DFT results

N1 Ti1 V2 (P4/nmm) was studied in DFT (PBEsol), where its bulk modulus K equals 229 GPa.
Within BEEF-vdW, Ga1 O1 Y3 (Pm-3m) is found to have a bulk modulus K of 84 GPa.
Within PET-OMAD-S (machine-learned potential), Cl6 Cs1 Na2 Y1 (R3) is found to have a bulk modulus K of 16 GPa.
MgPd2Cd3 (P6/mmm) was studied in HSE06 hybrid DFT, where its bulk modulus K equals 77 GPa.
Within rev-vdW-DF2, Al2 S1 Se2 (C2/m) is found to have a bulk modulus K of 31 GPa.
Within HSE06 hybrid DFT, Ag1 Al1 Cu1 (P-6m2) is found to have a bulk modulus K of 105 GPa.
Within DFT (PBEsol), As2 Cs1 Na3 Rb2 (R-3m) is found to have a bulk modulus K of 13 GPa.
Pd1 Ti1 Zr1 (P4/mmm) was studied in HSE06 hybrid DFT, where its bulk modulus K equals 140 GPa.
I4 In1 Na1 Rb2 (P2/m) was studied in DFT (PBEsol), where its bulk modulus K equals 14 GPa.
Within DFT (PBEsol), C1 N3 Ti2 V2 (Imm2) is found to have a bulk modulus K of 310 GPa.
Within GAM, As1 K4 Na2 Sb1 (P-6m2) is found to have a bulk modulus K of 13 GPa.
As2 Ga7 P3 Sb2 (R3m) was studied in PET-OMat-S (machine-learned potential), where its bulk modulus K equals 58 GPa.
Within PET-OMat-S (machine-learned potential), Al4P3As (R3m) is found to have a bulk modulus K of 78 GPa.
Within PET-MAD-S 1.6 (machine-learned potential), SrTiF6 (Fm-3m) is found to have a bulk modulus K of 57 GPa.
Mg1 Pt1 Sc1 Zn1 (F-43m) was studied in PET-MAD-S 1.6 (machine-learned potential), where its bulk modulus K equals 97 GPa.
Bi4 Cl3 I1 S4 (P3m1) was studied in HSE06+D3(BJ), where its bulk modulus K equals 26 GPa.
O4 Pt1 V1 (I4₁md) was studied in DFT (PBEsol) (remark: not the ground state), where its bulk modulus K equals 254 GPa.
Ge2As2O (Cmc21) was studied in DFT-LDA, where its bulk modulus K equals 33 GPa.
Br6 F3 La2 Y1 (C2/m) was studied in PET-MAD-S 1.6+D3(BJ) (machine-learned potential) (remark: doubtful: it relaxed to a cell whose proportions differ from the given one's by over 8%), where its bulk modulus K equals 21 GPa.
Ba2SbNbO6 (C2/m) was studied in DFT (PBEsol), where its bulk modulus K equals 135 GPa.
Within HSE06 hybrid DFT, Y3AuAg2 (P-3m1) is found to have a bulk modulus K of 74 GPa.
Within DFT (PBEsol), K2LaYO4 (P2/m) is found to have a bulk modulus K of 79 GPa.
Ca2 H4 Pt1 (I4/mmm) was studied in DFT (PBEsol), where its bulk modulus K equals 59 GPa.
Within HSE06 hybrid DFT, C1 Fe2 Ga2 Y1 (P4/mmm) is found to have a bulk modulus K of 167 GPa.